DFT results

formula	symmetry	system	functional	result
yttrium molybdenum oxide YMoO<sub>3</sub>	Pnma	-	HSE06, on the structure from r²SCAN, of the electrons alone, at long wavelengths	optical index n 2.334; birefringence magnitude 0.141
titanium tin oxide Ti<sub>2</sub>SnO<sub>6</sub>	P-31m	gap: HSE06, wavelength: 193, thickness: 500	an independent-particle absorption spectrum (r²SCAN, shifted to HSE06's gap)	calculated offset of the absorption edge above E<sub>g</sub> 0.71 eV; real part of the complex refractive index at 193 nm 2.00; Δn(193 nm) 0.116